{"formula": "Si2CGe", "sg": "C2/m", "xc": "hybrid DFT (HSE06)", "remark": "doubtful: a label or description may not fit the structure that was computed", "calculated energy band gap [eV]": 0.00}
{"formula": "Ag4Ni5", "sg": "I4/mmm, #139", "xc": "DFT (LDA)", "remark": "doubtful: it includes the strain energy of another functional's geometry", "E_f [eV atom⁻¹]": 0.15}
{"formula": "D023 MnPd3", "xc": "DFT (PBEsol)", "remark": "not the ground state", "E_f [eV atom⁻¹]": -0.16}
{"formula": "NbRu4Al3", "sg": "Cmmm, #65", "case": "(100) in-plane biaxial strain of +0.8%", "xc": "hybrid DFT (HSE06)", "electronic density of states near the Fermi level (within about 0.2 eV) [states/eV per atom]": 0.251, "strain energy E_s [meV per atom]": 2.751, "average of the two in-plane principal stresses (tension taken as positive) [GPa]": 3.899}
{"formula": "Cu2PtNiAl4", "sg": "Fmm2, #42", "xc": "MACE-MPA-0 (machine-learned potential)", "speed of sound (shear waves, polycrystal) [km s⁻¹]": 2.212, "Debye temperature Θ_D from the average sound velocity [K]": 314.9}
{"formula": "V3Ta2Al", "sg": "P4/mmm, #123", "xc": "HISS+SOC", "calculated energy band gap [eV]": 0.00}
{"formula": "Sc2S3", "sg": "Fddd", "case": "+2.4% biaxial strain in the (001) plane", "xc": "hybrid DFT (HSE06)", "mean atomic volume [Å³/atom]": 22.1}
{"formula": "Ga3Al5N7As", "sg": "P3m1, #156", "xc": "DFT (r2SCAN)", "density [g/cm³]": 4.325, "mean nearest-neighbor separation [Å]": 1.932, "lattice parameter a [Å]": 3.107, "lattice parameter c [Å]": 23.74, "mean distance between the arsenic site and the 4 closest atoms [Å]": 2.954}
{"formula": "VAlO3", "sg": "P63/mmc", "xc": "hybrid DFT (HSE06)", "largest local magnetic moment (spin contribution) [μ_B]": 1.877}
{"formula": "Sn2AsP", "sg": "Amm2", "xc": "DFT (r2SCAN)", "density [g/cm³]": 5.985, "mean nearest-neighbor separation [Å]": 2.659, "lattice parameter a [Å]": 16.40, "b [Å]": 5.557, "lattice parameter c [Å]": 6.272, "mean distance between the tin site and the 5 closest atoms [Å]": 2.770}
{"formula": "La3Ag3Si2Ge", "sg": "P-62m, #189", "xc": "DFT (PBEsol)", "single-crystal elastic constant C44 [GPa]": 57.01, "Poisson's ratio (Hill)": 0.295, "polycrystalline longitudinal elastic wave velocity v_l [km s⁻¹]": 4.247, "speed of sound (shear waves, polycrystal) [km s⁻¹]": 2.289, "Debye temperature Θ_D from the average sound velocity [K]": 271.1}
{"formula": "BaSr3O8", "sg": "Fmmm, #69", "case": "under uniaxial strain of -2% in the [001] direction", "xc": "DFT (PBEsol)", "mean atomic volume [Å³/atom]": 15.4}
{"formula": "La3NbO7", "sg": "Cmcm, #63", "case": "+2.4% strain along [010], no Poisson relaxation", "xc": "DFT (r2SCAN)", "calculated direct gap E_g,dir [eV]": 3.524}
{"formula": "CdMnS2", "sg": "Cm, #8", "case": "(100) in-plane biaxial strain of -1%", "xc": "DFT (PBEsol)", "lattice parameter a [Å]": 6.878, "b [Å]": 3.968, "lattice parameter c [Å]": 6.840, "density [g/cm³]": 4.349, "mean nearest-neighbor separation [Å]": 2.384, "shortest Cd nearest-neighbour distance [Å]": 2.491}
{"formula": "CoNiPd2", "sg": "P-6m2, #187", "xc": "hybrid DFT (HSE06)", "E_f [eV atom⁻¹]": -0.19}
{"formula": "CsCl-type SrTe", "sg": "Pm-3m, #221", "case": "external pressure of 3 GPa", "xc": "rMGGAC", "absorption edge at α = 10 μm⁻¹ [eV]": 2.412, "589 nm reflectivity [%]": 25.21, "refractive index at 589 nm": 3.015, "imaginary refractive index (589 nm)": 0.073, "refractive index at 193 nm": 1.767, "imaginary refractive index (193 nm)": 2.113, "measured": "SrTe (Fm-3m) at ambient pressure: refractive index 2.41 (at 589 nm)"}
{"formula": "C5H9NO6S", "sg": "P-1, #2", "case": "under uniaxial strain of -1.5% in the [001] direction", "xc": "HSE06+D3", "distance from H to its farthest first-shell neighbor [Å]": 1.339, "average Poisson strain [%]": 0.496}
{"formula": "Ba2AuP", "sg": "R3m, #160", "xc": "N12", "remark": "doubtful", "harmonic mean of the directional hole effective masses [m_e]": 2.352}
{"formula": "CaAgBi", "sg": "P4/nmm, #129", "xc": "PET-OMat-S (machine-learned potential)", "E_f [eV atom⁻¹]": -0.53}
{"formula": "4H-ZnS", "case": "(11-20) in-plane biaxial strain of -0.5%", "xc": "hybrid DFT (HSE06)", "absorption edge at α = 10 μm⁻¹ [eV]": 4.768, "589 nm reflectivity [%]": 15.45, "refractive index at 589 nm": 2.296, "imaginary refractive index (589 nm)": 0.000, "refractive index at 193 nm": 2.996, "imaginary refractive index (193 nm)": 1.159, "measured": "unstrained ZnS (cubic, F-43m): refractive index 2.3 (at 1060 nm, 298 K)"}
{"formula": "CaTe", "sg": "R-3m", "xc": "r2SCAN+D3(BJ)", "effective mass of electrons [m_e]": 0.95}
{"formula": "Hf2FeSi", "sg": "I-4m2, #119", "xc": "DFT (PBEsol)", "calculated energy band gap [eV]": 0.00}
{"formula": "C12H12S4", "sg": "P21/c", "case": "at 2 GPa", "xc": "PET-MAD-S 1.6+D3(BJ) (machine-learned potential)", "remark": "doubtful: the cell isn't fully relaxed", "lowest Γ-point phonon frequency excluding acoustic modes (imaginary reported as negative) [cm^-1]": 26.66}
{"formula": "CaZrSi2O7", "sg": "C2, #5", "xc": "HLE16", "calculated energy band gap [eV]": 4.86}
{"formula": "AgPd3Au2Sn8", "sg": "Pm, #6", "xc": "hybrid DFT (HSE06)", "calculated energy band gap [eV]": 0.00}
{"formula": "BaCuPO4", "sg": "I-4, #82", "xc": "SevenNet-l3i5 (machine-learned potential)", "mean atomic volume [Å³/atom]": 17.0}
{"formula": "AlIn2Se3", "sg": "P1", "case": "+1.2% uniaxial strain along [010]", "xc": "rev-vdW-DF2", "mean atomic volume [Å³/atom]": 28.3}
{"formula": "Mg2Hg3SeTe4", "sg": "Immm, #71", "xc": "DFT (r2SCAN)", "mean atomic volume [Å³/atom]": 26.7}
{"formula": "Pt4Pd5", "sg": "I4/mmm, #139", "xc": "DFT (PBEsol)", "electronic density of states near the Fermi level (within about 0.2 eV) [states/eV per atom]": 1.355}
{"formula": "Ta2CrFe", "sg": "Fm-3m, #225", "xc": "DFT (PBEsol)", "mean atomic volume [Å³/atom]": 14.0}
{"formula": "C10HgMn2O10", "sg": "P-1, #2", "case": "(010) in-plane biaxial strain of +4.5%", "xc": "r2SCAN+rVV10", "distance from O to its farthest first-shell neighbor [Å]": 1.148, "strain component in the direction normal to (010) [%]": -2.942}
{"formula": "Ta5Mn3", "sg": "P4/mmm, #123", "case": "under uniaxial strain of +2.25% in the [001] direction", "xc": "DFT (r2SCAN)", "average Poisson strain [%]": -0.604}